Crystal; Symmetry; Case; Theory; Remark; Result
SiGe; P3m1, trigonal; Va_{Si}⁰, 36-atom cell; DFT-PBEsol; -; calculated E_gap (HOMO-LUMO) 0.000 eV
YLuO₃; Cm, monoclinic; N_{O} (site 7 of 9), 1 in 18; revPBE0; -; "calculated E_gap (HOMO-LUMO) 3.102 eV; net spin magnetic moment per cell 1 μ_B"
LiTaRuSi; F4̄3m, cubic; Si_{Ru}⁰, 32-atom cell; HSEsol; doubtful: the moment doesn't fit the electron count, so bands are partly filled on this k-mesh; "calculated E_gap (HOMO-LUMO) 0.000 eV; net spin magnetic moment per cell 3.495 μ_B; largest local magnetic moment (spin contribution) 0.433 μ_B"
La₂ScFeO₆; P1̄, triclinic; Liᵢ⁰, 30-atom cell; DFT-HSE06; not the ground state; "calculated E_gap (HOMO-LUMO) 0.508 eV; net spin magnetic moment per cell 14 μ_B; largest local magnetic moment (spin contribution) 4.166 μ_B"
CuTa₂O₆; Imm2, orthorhombic; -; DFT-r2SCAN; -; calculated E_gap (HOMO-LUMO) 1.109 eV
Ga3Al5P5As3; Cm; Si substituting for Al (site 2 of 5), 20% Si; DFT-HSE06; -; calculated E_gap (HOMO-LUMO) 0.000 eV
Ba₂LaRuO₆; P1̄, triclinic; Ge_{O} (site 2 of 3), 1 in 18; DFT-HSE06; not the ground state; "calculated E_gap (HOMO-LUMO) 1.238 eV; net spin magnetic moment per cell 7 μ_B; largest local magnetic moment (spin contribution) 1.837 μ_B"
In2Ga3P5; C2; neutral P interstitial, 30-atom cell; DFT-HSE06; -; "calculated E_gap (HOMO-LUMO) 0.801 eV; net spin magnetic moment per cell 1 μ_B; largest local magnetic moment (spin contribution) 0.209 μ_B"
Zr2TiPdNi3As4; Pm; Pt substituting for Pd, 1 in 4; DFT-HSE06; -; calculated E_gap (HOMO-LUMO) 0.000 eV
Ga₈As₅Sb₃; Pmm2, orthorhombic; Ge_{As} (site 1 of 4), 1 in 10; MS-PBEl; -; calculated E_gap (HOMO-LUMO) 0.000 eV
1T-TiS₂; -; -; r2SCAN+D3(BJ)-ATM; -; calculated E_gap (HOMO-LUMO) 0.141 eV
PbCd₃S₃Se; Cm, monoclinic; Va_{Pb}⁰ (next to 2 S and 2 Se), 32-atom cell; TPSSh; -; calculated E_gap (HOMO-LUMO) 0.000 eV
CdHg₂SeTe₂; C2, monoclinic; -; DFT-r2SCAN; doubtful: the k-points may have missed a band edge, or a crossing of bands; calculated E_gap (HOMO-LUMO) 0.028 eV
In₃Ga₃P₂As₄; P1, triclinic; In_{As}⁰ (site 1 of 4), 24-atom cell; r2SCAN-L; -; calculated E_gap (HOMO-LUMO) 0.000 eV
YGaAl₆N₈; P4̄2m, tetragonal; Va_{N}⁰ (next to 3 Al and 1 Ga), 32-atom cell; DD-RSH-CAM; -; "calculated E_gap (HOMO-LUMO) 0.000 eV; largest local magnetic moment (spin contribution) 0.045 μ_B"
Cd2HgZn2Te5; Cm; In substituting for Cd (site 1 of 2), 1 in 6; PBEsol+U; -; calculated E_gap (HOMO-LUMO) 0.000 eV
Y₆RuI₁₀; P1̄, triclinic; Ru_{I}⁰ (site 2 of 5), 34-atom cell; DFT-HSE06; -; "calculated E_gap (HOMO-LUMO) 0.459 eV; net spin magnetic moment per cell 3 μ_B; largest local magnetic moment (spin contribution) 0.177 μ_B"
Nb₃S₅; P1, triclinic; Ta_{Nb} (site 3 of 6), 1 in 12; GFN1-xTB (tight binding); -; calculated E_gap (HOMO-LUMO) 0.000 eV
HfS₃; P2₁/m, monoclinic; Co_{Hf}, 1 in 8; rVV10; -; calculated E_gap (HOMO-LUMO) 0.000 eV
Cd₄Zn₂Se₅Te; P3m1, trigonal; -; SG4; -; calculated E_gap (HOMO-LUMO) 0.000 eV
MgCdTe₂; Pmn2₁, orthorhombic; Va_{Cd}⁰, 32-atom cell; r2SCAN+D4; -; calculated E_gap (HOMO-LUMO) 0.000 eV
Hg₂SeTe; P3m1, trigonal; Br_{Te} (site 1 of 3), 1 in 9; DFT-r2SCAN; -; calculated E_gap (HOMO-LUMO) 0.000 eV
Ge8S3Se4Te; Cm; neutral S vacancy (site 1 of 3), 48-atom cell; DFT-r2SCAN; -; calculated E_gap (HOMO-LUMO) 0.000 eV
α-TeO₂; -; Cr_{Te}, 1 in 8; DFT-HSE06; doubtful; calculated E_gap (HOMO-LUMO) 2.746 eV
Ga3AlP3Sb; P3m1; Ni substituting for Ga (site 2 of 6), 1 in 18; DFT-HSE06; doubtful: the moment doesn't fit the electron count, so bands are partly filled on this k-mesh; "calculated E_gap (HOMO-LUMO) 0.000 eV; net spin magnetic moment per cell 2 μ_B; largest local magnetic moment (spin contribution) 0.944 μ_B"
CsK3Mg2Pb2; Pm; Sc substituting for Mg, 1 in 8; DFT-HSE06; doubtful; calculated E_gap (HOMO-LUMO) 0.000 eV
21R-SiC; R3m, rhombohedral; S_{C} (site 6 of 7), 4.76% S; DFT (LDA); -; calculated E_gap (HOMO-LUMO) 0.000 eV
CsRb₃Cd₂Sn₂; Pm, monoclinic; In_{Cd}, 12.5% In; rMS-RPBEl; -; calculated E_gap (HOMO-LUMO) 0.000 eV
NbOsSb; F4̄3m, cubic; Va_{Os}⁰, 24-atom cell; DFT-HSE06; -; calculated E_gap (HOMO-LUMO) 0.000 eV
M-type GdTaO₄; -; Cr_{Ta}, 1 in 4; DFT-HSE06; -; "calculated E_gap (HOMO-LUMO) 2.557 eV; net spin magnetic moment per cell 29 μ_B; largest local magnetic moment (spin contribution) 6.954 μ_B"
wurtzite InAs; -; Lu_{In}, 1 in 18; optB86b-vdW; -; calculated E_gap (HOMO-LUMO) 0.000 eV
MoInF₆; R3̄, rhombohedral; W_{Mo}, 1 in 4; MS1; -; calculated E_gap (HOMO-LUMO) 0.867 eV